Computed values

[PET-MAD-S 1.6 (machine-learned potential)] Ti5NbC3N3 [P3m1], neutral Ti vacancy (site 4 of 5), 48-atom cell, from the pure elements: E_form = 5.56 eV
[PBEsol] cubic Fr2KRuF6 [Fm-3m, No. 225], neutral potassium antisite on the francium site, 30-atom supercell, referenced to the pure elements: E_form = 0.17 eV
[PBEsol] Si7C2Ge5 [C2], neutral C vacancy, 56-atom cell, from the pure elements: E_form = 1.66 eV
[r²SCAN+SOC] cubic Zr [Fm-3m, No. 225], neutral zirconium self-interstitial, 27-atom supercell, referenced to the pure elements (remark: doubtful: it includes the strain energy of another functional's geometry): E_form = 3.86 eV